Simulation summary

Mg3TiRh4 in R-3m, rhombohedral was studied in DFT (r2SCAN), where its volume per atom equals 14.6 A^3/atom.